amorphous phase of InGaZnO4 (270 K/ps quench), O atom (bonded to 1 In, 1 Ga and 2 Zn; 2.73 Å from the defect) at interstitial H (charge -1; as a hydroxyl; nearest metals Zn at 2.3 Å, In at 2.5 Å, In at 2.6 Å, In at 2.7 Å and In at 2.9 Å); HSE06 on r2SCAN geometries (remark: such values missed their lab check; a learned potential made the glass; metals trap two of the electrons, and in HSE06 such forms are almost never as stable as charge +1); NQCC C_Q for ¹⁷O: -4.39 MHz